Computed values

Calculations on Na₄La₂TcReN₈ in C2 with r²SCAN (remark: doubtful: it includes the strain energy of another functional's geometry) yield a Na₂LaReN₄–Na₂LaTcN₄ mixing energy (I4̄ endmembers as reference) of 0.062 meV atom⁻¹.